Simulation summary

Crystal  Space group  System  Functional  Remark  Result  experimental value
platinum silicide (Pt2Si3)  P63/mmc  (0001)-oriented surface, 6.0 Å film  PET-OMAD-S (machine-learned potential)  -  surface energy γ 1.30 J/m²  -
barium silver oxide (BaAgO2)  Cmcm  (001)-oriented surface, 8.7 Å film  rev-vdW-DF2  doubtful: it includes the strain energy of another functional's geometry  surface energy γ 0.64 J/m²  -
hcp silver  -  (0001)-oriented surface, 9.5 Å film  r2SCAN  -  surface energy γ 0.93 J/m²  Ag (Fm-3m): mean surface energy = 1.14 J/m² (crystal-vapor)
As3Ga2In3P2  R3m  -  RPBE  -  theoretical ε(lowest unoccupied) − ε(highest occupied) 0.030 eV  -
hafnium germanate (HfGeO4)  Cmmm  (100)-oriented surface, 12.9 Å film  PBEsol  -  E_vac − E_VBM 7.84 eV  -
CrMnTe2  P4/mmm  -  PET-OMat-S (machine-learned potential)  -  shear modulus (VRH average) 26.86 GPa; Hill-averaged Young's modulus 68.63 GPa; elastic stiffness c11 82.23 GPa; elastic stiffness c12 47.61 GPa; elastic stiffness c13 20.88 GPa; elastic stiffness c33 119.9 GPa  -
Ge3C  P3m1  -  PBEsol  -  bulk modulus K 96 GPa  -
zircon-type BO4Ta  -  (110)-oriented surface, 8.8 Å film  PBEsol  -  E_vac − E_VBM 8.01 eV  -